Formula  System  Functional  r_Si–Br (bond formed during the reaction) [angstrom]  Mayer bond order of the new Si–Br bond made by the reaction
reactant complex (RC) for the ligand-exchange reaction MoBr4 + SiH2Cl2 → MoHBr3 + SiHBrCl2 in the gas phase  triplet  ωB97X-D3(BJ)  3.61  0.00